Calculated properties

compound  space group  case  functional  energy of formation [eV]
CaPt3B  Pm, No. 6  neutral Vac_Ca, 30-atom supercell, referenced to the pure elements  PET-MAD-S 1.6 (machine-learned potential)  3.04